Calculated properties

r2SCAN+rVV10 gives Cs₄AuCl₃ (P4/mmm) a bulk modulus of 20 GPa. HSE predicts that SmHfF₇ (P2₁/c) (remark: 4f levels left out) has a calculated least direct gap of 9.42 eV. r²SCAN predicts that Ni₃Ru₂ (Cmcm) has a volume of 11.8 Å³/atom. r²SCAN predicts that AgIn₃As₂Se₂ (P4̄m2) has an energy of formation of -0.46 eV/atom. r²SCAN gives Pb₆GeO₈ (F4̄3m) a density of 7.58 g/cm³, an energy above competing phases of 8 meV/atom and a cohesive energy of 4.28 eV/atom. r²SCAN gives Oᵢ in Ni₂VGa (Fm3̄m) a binding energy of one added O atom of 1.37 eV, a volume that one added O atom takes up of 14.4 Å³ and a change of the cell's net moment with one O atom added of 1.94 μB. r2SCAN+D4 predicts that Li₄OI₂ (I4/mmm) has a shear modulus of 16 GPa and a Young's modulus of 39 GPa. r2SCAN+rVV10 predicts that Hf₃InN (Pm3̄m) has a density of 12.62 g/cm³, an energy above competing phases of 165 meV/atom, a cohesive energy of 6.34 eV/atom and a states at Fermi level of 0.57 per eV per atom. r2SCAN+rVV10 gives Tl₃BO₃ (P6₃/m) an energy of formation of -1.46 eV/atom. r²SCAN gives LaIr₂Zn₂ (P4/mmm) a net moment of 0.00 μB/atom. r²SCAN gives Ta5Ru (C2/m) a mean linear thermal expansion at 300 K in the full quasi-harmonic approximation by r2SCAN of 6.1 10⁻⁶/K and a share of the positive part of the expansion at 300 K that modes with a negative Grüneisen parameter cancel, by r2SCAN of 0.00 %. r²SCAN predicts that Zr₆Ni₁₆Si₇ (Fm3̄m) has a mean energy of a set of vacancies of 1.95 eV. r²SCAN predicts that La₈ReZn₇C₈ (Cm) has a density of 6.38 g/cm³, an energy above competing phases of 150 meV/atom, a cohesive energy of 4.83 eV/atom and a states at Fermi level of 0.70 per eV per atom. r²SCAN predicts that Ca2(C2O4)Cl2·2H2O (C2/m) has a density of 2.43 g/cm³, an energy above competing phases of 2 meV/atom and a cohesive energy of 4.83 eV/atom. r2SCAN+D4 predicts that skippenite (Bi₂TeSe₂) has a density of 7.48 g/cm³ and an energy above competing phases of 41 meV/atom. Experiment gives Bi2TeSe2 (R-3m) a density of 7.94 g/cm³ (tetradymite structure, from X-ray cell). r2SCAN+U gives BaNiO₂(131) (Cmcm) (NM calculation) a surface energy of 1.09 J/m2.